Simulation summary

DFT (PBEsol) run on BaAl₂O₄ (barium monoaluminate) [C2], -1.2% [001] uniaxial strain finished: lowest ω_opt(Γ) (< 0 if imaginary) = 36.99 cm-1, mean high-frequency relative permittivity = 3.070, n∞ (orientational average) = 1.752 [lab value: unstrained BaAl2O4 (P63): refractive index = 1.683 (at 589 nm)]